A neutral Ru-on-Y antisite defect (Ru_Y) (next to 6 Rh and 2 Ru) in Rh5RuY6 [Cmmm, orthorhombic] (36-atom cell, μi = μi(pure element)) was studied in SG4 (remark: doubtful: it includes the strain energy of another functional's geometry), where its E_form equals 3.68 eV.

Bi replacing Cd (Bi_Cd) in CdGe2O5 [P-1, triclinic] (substituted fraction x = 1/4) was studied in DFT-HSE06 (remark: doubtful: it includes the strain energy of another functional's geometry), where its substitution energy E_sub equals 2.40 eV.

Within DFT (LDA), InAgKCl6(100) surface [C2, monoclinic] (film thickness 13.8 Å) is found to have a N(E) within ~0.2 eV of EF of 0.567 states/eV per atom.

Pd2CaGeSi(100) surface [I4mm, tetragonal] (film thickness 4.2 Å) was studied in HSEsol+SOC, where its electron work function equals 4.00 eV.